r2SCAN+rVV10 predicts that MnPd(110) grown on ZrTe(101̄1) has a shortest nearest-neighbor distance across the interface of 2.60 angstrom.
r2SCAN+rVV10 predicts that RuB₂(110) grown on K₂MgH₄(001) has a shortest nearest-neighbor distance across the interface of 3.02 angstrom and an interfacial dipole shift of 1.96 eV.
r2SCAN+rVV10 predicts that tetragonal ZrO₂(001) grown on AlP(100) has a shortest nearest-neighbor distance across the interface of 1.77 angstrom and an interfacial dipole shift of -1.62 eV.
r2SCAN+rVV10 gives La₄Ti₃O₁₂(0001) grown on trigonal SiO₂(101̄0) a shortest nearest-neighbor distance across the interface of 1.63 angstrom.